First-principles data

Within DFT-r2SCAN, an V atom occupying an Ta site in amorphous Ta4N (mean over sites) (remark: not checked against measurements; a learned potential made the glass; sites were chosen for an easy hop of the host's atom) is found to have a binding energy to a neighbouring Ta vacancy (positive if they attract) of -0.21 eV, a barrier to hop into a neighbouring Ta vacancy of 0.86 eV and an activation energy of the vacancy hop relative to Ta's own (barrier difference less binding) of 0.29 eV.
Within r2SCAN with semicore states, an O atom (bonded to 4 In at 2.09 to 2.31 Å) in amorphous form of In2O3 (defect-free, quenched sample 7) (remark: such values missed their lab check; a learned potential made the glass) is found to have a quadrupole coupling C_Q of ¹⁷O of 3.05 MHz.
Within PW6B95-D3(BJ)//ωB97X-D3(BJ), the ligand redistribution Al(C2H5)(CH3)2(g) + Zn(C2H5)2(g) → Al(C2H5)2(CH3)(g) + Zn(C2H5)(CH3)(g) (remark: not checked against measurements) is found to have a reaction enthalpy at 298 K of -2.5 kJ/mol.
Within DFT-HSE06, a B(Ga)-Fe(Ga) pair in wurtzite gallium nitride [P63mc] (charge -1, spin 2, about C1 symmetry, nucleus: Ga with 4 N at 1.90 to 2.01 Å, 3.09 Å from the atom with the most spin) (remark: the isotropic part lacks core polarization) is found to have a principal ⁶⁹Ga hyperfine value (smallest in size) of 5.67 MHz, a principal ⁶⁹Ga hyperfine value (middle in size) of 6.74 MHz and a principal ⁶⁹Ga hyperfine value (largest in size) of 7.82 MHz.
the Rh_Si defect 3.1 Å beneath the Ni-terminated (100) surface of δ-Ni2Si (axes b < a < c) was studied in RPBE on rescaled rev-vdW-DF2 geometries (remark: the same calculation in rev-vdW-DF2 missed its lab check on pure metals; the clean slab may be magnetic; a whole plane shifted sideways, so it may depend on the slab's size), where its substitution energy (Rh taken from solid Rh, Si returned to solid Si) equals 2.25 eV.
Within PBEsol on r2SCAN geometries, Sn on Si's site in Pd2Si [P-62m] (the lowest of the inequivalent sites) (remark: not checked against measurements) is found to have a solution energy (against bulk Sn and bulk Si) of 0.66 eV.
The point defect S(Zn) in zinc blende ZnS (net spin 1 μB at charge +1 and 0 μB at charge 0) was studied in DFT-r2SCAN (remark: from an extrapolated curve; such values missed their lab check), where its relaxation energy (charge +1, from the geometry of charge 0) equals 0.48 eV.
Within DFT-r2SCAN, an O atom (bonded to 2 Ga and 1 Zn; 3.84 Å from the defect) at interstitial H (charge -1; as a hydroxyl; nearest metals Ga at 2.3 Å, Zn at 2.4 Å, Zn at 2.6 Å, Zn at 2.7 Å and Zn at 3.0 Å) in non-crystalline Ga-Zn oxide of metal composition Ga:Zn = 1:2 (remark: such values missed their lab check; a learned potential made the glass; metals trap two of the electrons, and in HSE06 such forms are almost never as stable as charge +1; includes a lasting rearrangement of the glass) is found to have a quadrupole coupling C_Q of ¹⁷O of 4.73 MHz and a field-gradient asymmetry η of 0.69.